Simulation summary

PdAu7Ag4 (space group P-1), neutral Pd-on-Ag antisite (next to 3 Ag, 8 Au and 1 Pd), 24-atom cell | r2SCAN+D3(BJ)-ATM | near-Fermi-level density of states (DOS, window half-width ≈ 0.4 eV) 0.282 states/eV per atom
monoclinic SrPd2Zn (space group #12), neutral V_Pd, 36-atom cell | DFT-PBEsol | near-Fermi-level density of states (DOS, window half-width ≈ 0.4 eV) 0.352 states/eV per atom
FeIr4ZnGa2 (space group P4/mmm) | DFT (r2SCAN) (remark: doubtful: the average over energy may be far from the value at the Fermi level itself, and can even change the other way) | near-Fermi-level density of states (DOS, window half-width ≈ 0.4 eV) 0.202 states/eV per atom | electron spin polarization in an energy window around EF 13.24 %
tetragonal Ca2ScPt7P3 (space group #119), neutral Sc_i, 26-atom cell | vdW-DF2 | near-Fermi-level density of states (DOS, window half-width ≈ 0.4 eV) 0.348 states/eV per atom
IrNiSi (space group P4/nmm), neutral Ir vacancy, 24-atom cell | DFT-PBEsol | near-Fermi-level density of states (DOS, window half-width ≈ 0.4 eV) 0.701 states/eV per atom
orthorhombic Cr2NiB2 (space group #71), Co_Ni, 1 in 7 | DFT-PBEsol | near-Fermi-level density of states (DOS, window half-width ≈ 0.4 eV) 0.648 states/eV per atom
NiAl8 (space group I4/mmm) | hybrid DFT (HSE06) | near-Fermi-level density of states (DOS, window half-width ≈ 0.4 eV) 0.353 states/eV per atom
hexagonal HfV6P4 (space group #187), neutral Hf_V (4-fold site), 33-atom cell | DFT-PBEsol | near-Fermi-level density of states (DOS, window half-width ≈ 0.4 eV) 0.821 states/eV per atom
rhombohedral PdAu2Zn2 (space group #166), neutral V_Au, 35-atom cell | DFT (r2SCAN) | near-Fermi-level density of states (DOS, window half-width ≈ 0.4 eV) 0.243 states/eV per atom
monoclinic TaMo2RuGe8 (space group #6), neutral B_i, 24-atom cell | r2SCAN+rVV10 | near-Fermi-level density of states (DOS, window half-width ≈ 0.4 eV) 0.274 states/eV per atom
tetragonal CaCuBN (space group #129) | MVS | near-Fermi-level density of states (DOS, window half-width ≈ 0.4 eV) 0.247 states/eV per atom
orthorhombic MgZnRhO4 (space group #74) | DFT (LDA) | near-Fermi-level density of states (DOS, window half-width ≈ 0.4 eV) 0.610 states/eV per atom | electron spin polarization in an energy window around EF -11.02 % | highest spin magnetic moment among all atomic sites 0.224 μB
tetragonal TaNb14Rh (space group #123), neutral V_Nb (site 1 of 5), 32-atom cell | r2SCAN+rVV10 | near-Fermi-level density of states (DOS, window half-width ≈ 0.4 eV) 1.099 states/eV per atom
tetragonal Co2ZrSi2 (space group #139) | rev-vdW-DF2 | near-Fermi-level density of states (DOS, window half-width ≈ 0.4 eV) 0.586 states/eV per atom
MgLaPt (space group P31m), neutral N interstitial, 27-atom cell | DFT-PBEsol | near-Fermi-level density of states (DOS, window half-width ≈ 0.4 eV) 0.641 states/eV per atom
trigonal W5MoN6 (space group #156) | AM05 | near-Fermi-level density of states (DOS, window half-width ≈ 0.4 eV) 0.669 states/eV per atom